DFT results

When MnHgBr3 in C2/m, No. 12 is calculated with r2SCAN+U+rVV10, the effective mass of holes at an angle of 7° to [10−1] is 1.5 m₀, the effective mass of holes at an angle of 13° to [101] is 6.8 m₀ and the hole mass along the b-axis is 12 m₀. When TcLi3H7 in P1, No. 1 is calculated with r2SCAN, the effective mass of holes at 18° to the b-axis is 4.7 m₀, the hole effective mass m_h* at 19° from the (001) normal is 6.9 m₀ and the effective mass of holes at 10° to the bc-plane normal is 16 m₀. We ran r2SCAN on LiAg3O2 in Ibam and found that its c-axis hole effective mass is 0.38 m₀, its hole effective mass along the a axis is 0.79 m₀ and its hole mass along the b-axis is 3.2 m₀. When Ce2NI3 in C2/m, No. 12 is calculated with r2SCAN+rVV10, the hole mass along the b-axis is 6.1 m₀. We ran r2SCAN on Fe24LiK6S26Cl in Pmm2, No. 25 and found that its hole mass along the b-axis is 20 m₀ and its hole effective mass along the a axis is 31 m₀. When Au2HgO4 in I4_1/a, No. 88 is calculated with r2SCAN, the m_h (∥ ab) is 2.1 m₀ and the c-axis hole effective mass is 1.5 m₀. We ran r2SCAN+rVV10 on Ag2KRb3As2 in Pm, No. 6 and found that its effective mass of holes at an angle of 4° to [101] is 2.5 m₀, its hole mass along the b-axis is 4.0 m₀ and its effective mass of holes at an angle of 3° to [10−1] is 10 m₀. We ran r2SCAN+rVV10 on HoO2H2Cl in P2_1/m, No. 11 and found that its m_h at 6° to [100] is 0.74 m₀, its hole mass along the b-axis is 3.5 m₀ and its hole effective mass m_h* at 6° from the (001) normal is 3.6 m₀. When WAc2N4 in C2/m, No. 12 is calculated with r2SCAN, the effective hole mass along a direction tilted 20° from the c axis is 1.3 m₀, the effective mass of holes at 20° to the bc-plane normal is 1.7 m₀ and the hole mass along the b-axis is 2.2 m₀. When Zn2BaH6 in C2/m, No. 12 is calculated with r2SCAN, the hole mass along the b-axis is 0.45 m₀, the effective mass of holes at 14° to the bc-plane normal is 0.85 m₀ and the effective hole mass along a direction tilted 14° from the c axis is 2.5 m₀. We ran r2SCAN+rVV10 on SnCa5Te6 in C2/m, No. 12 and found that its effective mass of holes at 15° to the bc-plane normal is 0.96 m₀, its hole mass along the b-axis is 1.8 m₀ and its effective hole mass along a direction tilted 15° from the c axis is 2.4 m₀. When Na2UCl6 in P42/mnm is calculated with r2SCAN+U, the m_h (∥ ab) is 21 m₀. We ran r2SCAN+rVV10 on C19H31ClN2O in P1, No. 1 and found that its effective mass of holes at an angle of 19° to [1−10] is 14 m₀, its effective mass of holes at an angle of 22° to [111] is 37 m₀ and its effective mass of holes at an angle of 7° to [11−1] is 41 m₀. When Rb4H4Te2O10·10H2O in P-1 is calculated with r2SCAN, the effective mass of holes at 12° to the bc-plane normal is 37 m₀. When InNb3P6O24 in R3, No. 146 is calculated with r2SCAN, the m_h (∥ ab) is 17 m₀ and the c-axis hole effective mass is 6.7 m₀. When SnRbSeS2 in P-1, No. 2 is calculated with r2SCAN+rVV10, the effective mass of holes at an angle of 3° to [111] is 0.83 m₀, the effective mass of holes at an angle of 18° to [01−1] is 3.7 m₀ and the m_h at 11° to [100] is 6.4 m₀. We ran r2SCAN+rVV10 on C18H10Cl2N4O4 in P-1, No. 2 and found that its hole effective mass along the a axis is 1.7 m₀ and its effective mass of holes at 6° to the b-axis is 30 m₀. When CoFrF4 in P-1, No. 2 is calculated with r2SCAN+U, the c-axis hole effective mass is 18 m₀. When FeRbCsBr4 in P-1, No. 2 is calculated with r2SCAN+U+rVV10, the effective mass of holes at 18° to the b-axis is 26 m₀. We ran r2SCAN+U on MoGaNa2F8 in Cmmm, No. 65 and found that its hole effective mass along the a axis is 9.0 m₀ and its hole mass along the b-axis is 19 m₀. When SrNaCsCl4 in P2_1/m, No. 11 is calculated with r2SCAN+rVV10, the hole mass along the b-axis is 1.1 m₀. We ran r2SCAN on CuScS2 in Pnma and found that its hole mass along the b-axis is 0.72 m₀, its c-axis hole effective mass is 0.88 m₀ and its hole effective mass along the a axis is 1.3 m₀. We ran r2SCAN+U on CaCoTe2O8 in Cmmm and found that its c-axis hole effective mass is 2.6 m₀, its hole mass along the b-axis is 9.0 m₀ and its hole effective mass along the a axis is 10 m₀. When Ti2Zn3O7 in Cmc2_1, No. 36 is calculated with r2SCAN, the c-axis hole effective mass is 3.1 m₀, the hole effective mass along the a axis is 3.2 m₀ and the hole mass along the b-axis is 7.0 m₀.